{"formula": "aqueous In-P scission with HCl as the etching species (InCl₂(H₂O)-PH₂ cluster for InP)", "case": "3 extra explicit H2O, [preassociated etchant] = 1 M, via initial coordination of the entering group to the metal", "xc": "r2SCAN-D4/SMD//B3LYP-D4", "remark": "this method missed its lab check; includes the metal's uptake of water; the metal may hold too few waters", "relative free energy of the product complex (PC) at 25 °C, with the sum of the isolated reactants set to zero [kJ/mol]": -24.6}
{"formula": "the aqueous cleavage of the Si-O bond of SiF3-OSi(CH3)3 (a cluster model of a silylated oxide or low-k film) by HF", "case": "3 further explicit waters, etchant at 1 mol/L, associative path", "xc": "PBE0-D3(BJ)/SMD//B3LYP-D4", "remark": "this method missed its lab check", "relative free energy of the product complex (PC) at 25 °C, with the sum of the isolated reactants set to zero [kJ/mol]": 18.1}
{"formula": "F⁻ attack on a TiF₃-OTi(OH)₃ cluster representing TiO₂ with Ti–O bond rupture in aqueous medium", "case": "3 extra explicit H2O, [etchant] = 1 M, incoming ligand coordinates to the metal first", "xc": "LC-ωPBE-D3(BJ)/SMD//B3LYP-D4", "remark": "this method missed its lab check; includes the metal's uptake of water; the metal may hold too few waters; forms with a further bridge, which can be much lower, were left out", "relative free energy of the product complex (PC) at 25 °C, with the sum of the isolated reactants set to zero [kJ/mol]": -16.6}
{"formula": "H₃O⁺-assisted cleavage of the Si–N bond of SiF₃-N(SiH₃)₂ (a Si3N4 model cluster) by H₃PO₄ in water", "case": "1 M pre-complexed etchant, +3 explicit H2O, associative route", "xc": "PBE0-D3(BJ)/SMD//B3LYP-D4", "remark": "this method missed its lab check", "relative free energy of the product complex (PC) at 25 °C, with the sum of the isolated reactants set to zero [kJ/mol]": -4.8}